{"compound": "α-cristobalite SiO2(101) at a single-silanol coverage of 4.9 groups/nm²", "system": "etch step (*O)2Si(OH)2 + H2O(g) → (*O)Si(OH)3 + *OH (H2O breaking the Si-O back bond; once the site has reacted with 1 H2O), 1.63 nm² cell", "method": "HSE06-D3(BJ)//r2SCAN+rVV10 with a ωB97M-V cluster correction", "remark": "r2SCAN+rVV10 missed its lab check on barriers; a higher saddle may lie on the way", "activation energy from the adsorbed state [eV]": 1.52, "transition-state energy relative to the separated reactants [eV]": 0.80, "back-reaction barrier [eV]": 0.96}
{"compound": "Si(100)-(2×1), with one H on each dimer atom", "system": "etch step (*O)(*Si)(*SiH)SiH + HCl(g) → (*Si)(*SiH)SiHCl + *OH (HCl breaking the Si-O back bond; O inserted in one of its back bonds), 1.18 nm² cell", "method": "HSE06-D3(BJ)//r2SCAN+rVV10 with a CCSD(T) cluster correction", "remark": "r2SCAN+rVV10 missed its lab check on barriers", "activation energy from the adsorbed state [eV]": 1.19, "transition-state energy relative to the separated reactants [eV]": 0.89, "back-reaction barrier [eV]": 0.25, "overall reaction barrier, taken as the greatest climb from any state to one after it [eV]": 1.19}
{"compound": "Si0.5Ge0.5(100)-(2×1):Cl (one Cl per dimer atom)", "system": "etch step (*Ge)SiCl3 + *Ge-Cl → *Ge-*Ge + SiCl4(g), where the two that stay were already bonded before the step (SiCl4 leaving, with a neighbour's Cl; once the site has reacted with 2 HCl), at the Si that starts bonded to Cl at 2.03, Cl at 2.03, Cl at 2.04 and Ge at 2.43 Å, whose 2.43 Å bond breaks, 1.22 nm² cell", "method": "RPBE//r2SCAN+rVV10", "remark": "r2SCAN+rVV10 missed its lab check on barriers; includes the strain of a crowded layer; one random arrangement of the alloy", "activation energy [eV]": 0.50}
{"compound": "beta-Si3N4 (0001) with 6.0 OH and 6.0 NH groups per nm²", "system": "reaction O-H* + Hf(OtBu)4 → O-Hf(OtBu)3* + tBuOH (Hf(OtBu)4 = tetrakis(tert-butoxo)hafnium), 1.50 nm² cell", "method": "rev-vdW-DF2//r2SCAN+rVV10", "remark": "r2SCAN+rVV10 missed its lab check on barriers; the slab has a lower form", "activation barrier from the adsorbed state [eV]": 0.43, "transition-state energy relative to the separated reactants [eV]": -0.41}
{"compound": "amorphous Al2O3 film surface with an areal OH density of 7.2/nm²", "system": "reaction SiH3Cl → SiH3* + Cl*, 1.11 nm² cell", "method": "HSE06-D3(BJ)//r2SCAN+rVV10", "remark": "r2SCAN+rVV10 missed its lab check on barriers; a lower path may exist; includes a surface proton's move; one patch of a glass that a learned potential made; the slab has a lower form", "activation barrier from the adsorbed state [eV]": 1.29}